First-principles data

[G0W0 from r2SCAN + r2SCAN relaxation energies] anatase TiO2 in I41/amd, Re on Ti's site (remark: spin-orbit coupling matters here, and is left out; less sure for a partly filled d or f shell; the host's gap is unsure; not converged with the cell's size; not checked against measurements): (2+/3+) thermodynamic transition level above the valence band edge = 2.12 eV
[r2SCAN+rVV10] Sn_Mo–V_S complex in free-standing monolayer 2H-MoS₂ (remark: such values missed their lab check): (0/+) thermodynamic transition level above the valence band edge = 0.09 eV, (0/+) thermodynamic transition level below the conduction band edge = 1.68 eV, Fermi-level position of the +1/0 charge-state transition, with the vacuum level as zero = -6.07 eV, (-/0) thermodynamic transition level above the valence band edge = 0.97 eV, (-/0) thermodynamic transition level below the conduction band edge = 0.80 eV, Fermi-level position of the 0/-1 charge-state transition, with the vacuum level as zero = -5.19 eV
[DD-r2SCAN] alpha-quartz SiO₂, C dopant on a Si site, overall spin moment 1 μB when the defect charge is -1, 0 μB when it is -2 (remark: it has rearranged away from the named sites; one charge is never the lowest (negative U); the same atoms are lower as another defect): (2-/-) thermodynamic transition level above the valence band edge = 9.30 eV, (2-/-) thermodynamic transition level below the conduction band edge = 1.28 eV
[DD-RSH-CAM] rutile SnO2 in P42/mnm, Pd on Sn's site (remark: less sure for a partly filled d or f shell; the host's gap may be too wide): (0/+) thermodynamic transition level above the valence band edge = 1.45 eV, (0/+) thermodynamic transition level below the conduction band edge = 2.69 eV, (-/0) thermodynamic transition level above the valence band edge = 3.41 eV, (-/0) thermodynamic transition level below the conduction band edge = 0.74 eV, (2-/-) thermodynamic transition level above the valence band edge = 3.78 eV, (2-/-) thermodynamic transition level below the conduction band edge = 0.36 eV